| compound | system | functional | remark | ruthenium 3d5/2 core-electron binding energy shift (ΔCEBE) from the same level in the substrate [eV] |
|---|---|---|---|---|
| clean RuAl(110) surface | surface Ru atom (bonded to 6 Al and 4 Ru, and to Cl of the adsorbate; 0.1 Å above the adsorbate-free surface's top heavy atom; one of 2 alike) beside intact adsorbed SiH2Cl2, surface coverage 1.00 nm⁻² | RPBE ΔSCF on r2SCAN+rVV10 geometries | its lab check passed, but had no case like this; at best metastable, as a reacted form is lower | -0.01 |